DFT results

Within PET-OMat-S (machine-learned potential), TiWPt₂Si₄ (space group #10) is found to have a formation energy of -0.41 eV/atom. Sn₅S₂Se₄Te₄ (space group #156) was studied in HSE06+D3(BJ) (remark: doubtful: it includes the strain energy of another functional's geometry), where its formation energy equals -0.29 eV/atom. Within SOGGA11, MoNb₂Si₃Ge₃ (space group #5) is found to have a formation energy of -0.36 eV/atom. Cs₂BeSi (space group #63) was studied in DFT-r2SCAN (remark: doubtful: it includes the strain energy of another functional's geometry), where its formation energy equals 0.10 eV/atom.